DFT results

Task: estimate the GFN1-xTB (tight binding) result for trigonal AlIn$_5$P$_6$ (space group P3m1, trigonal).
Answer: volume 25.7 Å³/atom